First-principles data

Mg3Y4Co2 (P2/m) | r²SCAN | smallest first-neighbour distance of yttrium: 2.679 Å | longest Y–neighbour distance in the first coordination sphere: 2.904 Å
C18H14O2Se2 (P-1), 4 GPa | r²SCAN+D3(BJ) | volume: 8.9 Å3/atom
BaPdO3 (P6_3/mmc) | PBEsol+U | theoretical Eg^dir: 1.736 eV
CsZnP (P-6m2), -2.4% uniaxial strain along [1-100], other dimensions held | r²SCAN+D3(BJ) | theoretical Eg^dir: 1.123 eV
CsCl-type AgLi (Pm-3m) | PBEsol | crystal density: 6.367 g/cm3 | mean nearest-neighbour distance: 2.689 Å | cell parameter a: 3.105 Å | ⟨dNN⟩ (Li site, 8-fold coordination): 2.689 Å [experimental value: density = 5.99 g/cm³ (CsCl type), a = 3.174 Å (cubic)]
Cd3Zn4S3Te4 (R3m) | PET-OMat-S (machine-learned potential) | K0: 44 GPa
Fe4PdAl5 (P4/mmm) | MACE-MPA-0 (machine-learned potential) | elastic constant C44: 122.1 GPa | polycrystalline Poisson's ratio ν (Hill average): 0.256 | vL (polycrystal): 6.404 km s⁻¹ | transverse wave speed cT in a polycrystalline solid: 3.670 km s⁻¹ | elastic Debye temperature θD: 527.4 K
Al3PAs2 (I-4m2) | PBEsol | volume: 22.1 Å3/atom